Calculated properties

## MoO2F2 adsorbed on Mo(110) precovered with 10.7 H per nm², 1.12 nm² cell
rev-vdW-DF2 results
shortest adsorbate-surface Mo-Mo bond length: 2.60 Å
shortest O–Mo bond length between adsorbate and surface: 2.08 Å
internal Mo-F bond length of the adsorbate: 1.89 Å
internal Mo-O bond length of the adsorbate: 2.08 Å